Computed values

C4O6 [P21/c], at 2 GPa; rVV10 (remark: without LO-TO splitting); highest zone-center phonon 1843 cm-1